{"formula": "C3H5N7O2", "sg": "Cc, No. 9", "xc": "r²SCAN+rVV10", "electron mass (at 7° from a) [m_e]": 3.0, "electron mass (at 7° from the normal to the ab plane) [m_e]": 11}
{"formula": "silver tantalate", "sg": "P4/mbm, No. 127", "xc": "r²SCAN", "electron mass (in the ab plane) [m_e]": 0.60, "electron mass (along c) [m_e]": 0.31}
{"formula": "NiCuNa2F7", "sg": "Imma, No. 74", "xc": "r²SCAN+U", "electron mass (along a) [m_e]": 1.5, "electron mass (along b) [m_e]": 1.8, "electron mass (along c) [m_e]": 23}
{"formula": "Ag3Cl4F", "sg": "Cc, No. 9", "xc": "r²SCAN+rVV10", "electron mass (at 15° from the normal to the bc plane) [m_e]": 4.2, "electron mass (along b) [m_e]": 15, "electron mass (at 15° from c) [m_e]": 17}
{"formula": "BiBaBSe4", "sg": "C2/m, No. 12", "xc": "r²SCAN+rVV10", "electron mass (along b) [m_e]": 0.20, "electron mass (at 4° from [10−1]) [m_e]": 7.1, "electron mass (at 28° from the normal to the ab plane) [m_e]": 15}
{"formula": "SiSeBr", "sg": "P2/m", "xc": "r²SCAN+rVV10", "electron mass (at 8° from a) [m_e]": 0.36, "electron mass (along b) [m_e]": 0.43, "electron mass (at 8° from the normal to the ab plane) [m_e]": 0.56}
{"formula": "ordered Ba1.5Sr0.5SnO3", "sg": "P-3m1, No. 164", "xc": "r²SCAN", "electron mass (in the ab plane) [m_e]": 0.51, "electron mass (along c) [m_e]": 1.4}
{"formula": "BiP5O14", "sg": "Pnma, No. 62", "xc": "r²SCAN", "electron mass (along c) [m_e]": 1.4, "electron mass (along b) [m_e]": 6.2, "electron mass (along a) [m_e]": 7.8}